First-principles data

compound, case, theory, remark, apparent barrier (transition state vs. separated reactants) [eV], surface reaction barrier starting from the adsorbed state [eV], "transition-state energy difference between the inhibited and uninhibited surfaces (inhibited − uninhibited, each at its best site) [eV]"
a-SiO2 with a surface OH coverage of 4.1 per nm², "reaction O-H* + Ti(NMe2)4 → O-Ti(NMe2)3* + HNMe2 (Ti(NMe2)4 = tetrakis(dimethylamido)titanium) at a full inhibitor layer of bis(dimethylamino)dimethylsilane (bound by SiMe2(NMe2)2 + H* → SiC4H12N* + C2H7N; 2.1 per nm²), 1.45 nm² cell", rev-vdW-DF2//r2SCAN+rVV10, not checked against measurements; an unconfirmed saddle; one patch of a glass that a learned potential made; the slab has a lower form, 0.02, 0.65, 1.22